Simulation summary

| Formula | Space group | System | Theory | Remark | Result | measured |
|---|---|---|---|---|---|---|
| In3Cu2Co2Sb3 | P3m1 | - | HSEsol | - | electronic DOS in a window of about ±0.2 eV centered on the Fermi energy 0.318 states/eV per atom | - |
| Al1 V3 | Cmcm | - | MS-PBEl | - | theoretical band gap 0.00 eV | Al1 V3 (A15, Pm-3n): band gap 0 eV (a metal, no gap) |
| CsNiO2 | Cmcm | spins ferromagnetic | WC | - | largest atomic spin magnetic moment 0.636 μ_B | - |
| In3Al2PSb4 | Cm | - | GGA-PBEsol | - | enthalpy of formation -0.12 eV per atom | - |
| La1 Lu1 Se3 | Pnma | - | MACE-MPA-0+D3(BJ) (machine-learned potential) | without LO-TO splitting | highest-frequency Γ mode without LO–TO splitting 207 1/cm | - |
| Cs2MgPb | Cmcm | - | MS2 | - | theoretical lowest direct band-gap energy E$_{dir}$ 0.221 eV | - |
| Cd1 Ge1 Pb2 Te4 | Cmmm | - | PET-OMat-S (machine-learned potential) | - | enthalpy of formation -0.25 eV per atom | - |
| Fe2 Ga1 Hf2 Ir2 Tl1 | P$\bar{4}$m2 | - | LAK | doubtful: the gap is so narrow that the bands may be crossed or inverted | theoretical lowest direct band-gap energy E$_{dir}$ 0.116 eV | - |
| P1 Sc2 Se1 | Pmmn | (001) biaxial strain, ε = -0.75% | PET-OMat-S (machine-learned potential) | - | mean atomic volume 19.5 Å3/atom | - |
| gold (Au) | - | (111) biaxial strain, ε = +0.75% | MVS | - | electronic DOS in a window of about ±0.2 eV centered on the Fermi energy 0.258 states/eV per atom; mean carrier speed at the Fermi energy 14.84 10⁵ m/s | - |
| Al4 S1 Se4 Te1 | Pmm2 | (100) biaxial strain, ε = -1.5% | r²SCAN | - | mean atomic volume 27.4 Å3/atom | - |
| As1 K1 Na1 Rb1 | P6$_3$mc | at the lattice parameters of RbKNaSb | HSEsol | - | onset energy of strong light absorption (abs. coeff. 10/μm) 1.718 eV; 589 nm reflectivity 37.15 %; refractive index at 589 nm 3.049; optical extinction coefficient at a wavelength of 589 nm 1.735; refractive index at 193 nm 0.875; optical extinction coefficient at a wavelength of 193 nm 0.594 | - |
| Ag3 Cr1 Te4 | P$\bar{4}$3m | - | mBEEF | - | theoretical band gap 0.00 eV | - |
| In1 Ni1 Se8 Ti4 | F$\bar{4}$3m | at the lattice parameters of InCr$_4$NiSe$_8$ | vdW-DF2 | - | net spin moment 0.19 μB/atom | - |
| C$_3$HClTe$_3$ | P2$_1$/c | pressurized to 2 GPa | rVV10 | - | mean atomic volume 20.9 Å3/atom | - |
| BeCdGe2As4 | I-42m | - | optPBE-vdW | - | enthalpy of formation -0.09 eV per atom | - |
| MgIn2HfO6 | R-3 | on the lattice of MgLa2HfO6 | r²SCAN0 | - | theoretical band gap 4.50 eV | - |
| MgV2S4 | Pnnm | - | optB88-vdW | doubtful: it includes the strain energy of another functional's geometry | enthalpy of formation -1.34 eV per atom | - |
| Hf1 Te4 Ti1 | C2/m | - | DFT-LDA | - | theoretical band gap 0.00 eV | - |
| GdCoIn5 | P4/mmm | - | PBEsol+U+SOC | - | net spin moment 1.00 μB/atom | - |
| Cu7 S5 Se1 Te1 | R3m | - | r²SCAN | - | enthalpy of formation -0.22 eV per atom | - |
| manganese hexafluorotitanate (MnTiF$_6$) | P$\bar{1}$ | - | MACE-MPA-0 (machine-learned potential) | - | mean atomic volume 16.2 Å3/atom | - |
| La2Cu2AlInGa4 | Pmm2 | -0.75% biaxial strain in the (100) plane | HSE | - | mean atomic volume 19.9 Å3/atom | - |
| Cl5 Ge2 H6 Se1 Ta1 | Cmc2$_1$ | - | rVV10 | - | enthalpy of formation -0.60 eV per atom | - |
| C2 Ga1 In1 Zr4 | R$\bar{3}$m | - | r²SCAN+SOC | - | electronic DOS in a window of about ±0.2 eV centered on the Fermi energy 0.295 states/eV per atom | - |
| Hf1 Li8 Mn3 | P3m1 | - | r²SCAN | not the ground state | mean atomic volume 16.9 Å3/atom | - |
| Co3 Ga1 Ru2 | Cmmm | - | GGA-PBEsol | - | enthalpy of formation 0.06 eV per atom | - |
| Co2 Pd1 Pt2 | C2/m | - | PET-OMat-S (machine-learned potential) | - | softest optical mode frequency at q = 0 (negative if unstable) 84.63 1/cm | - |
| LaRhH6 | R-3m | - | HSE | - | single-crystal elastic constant C13 36.85 GPa; single-crystal elastic constant C33 110.5 GPa; single-crystal elastic constant C44 40.76 GPa; Poisson's ratio (Hill) 0.227; polycrystalline longitudinal sound velocity 4.850 km s⁻¹; transverse wave speed c$_T$ in a polycrystalline solid 2.882 km s⁻¹ | - |
| LaZr2Pb | Cmcm | on the lattice of LaZr2Sn | GGA-PBEsol | - | Debye temperature from elastic constants 178.7 K | - |
| HfSn2Se6 | R-3 | +2% biaxial strain in the (0001) plane | HSE06+D3 | - | theoretical band gap 0.76 eV | - |
| Ba2 Mo1 Nb1 O6 | Fm$\bar{3}$m | - | GGA-PBEsol | not the ground state | a-axis length 8.087 Å; density 7.026 g/cm^3; mean NN distance 2.187 Å; shortest Ba nearest-neighbour distance 2.859 Å; maximum first-shell bond length around barium 2.859 Å | - |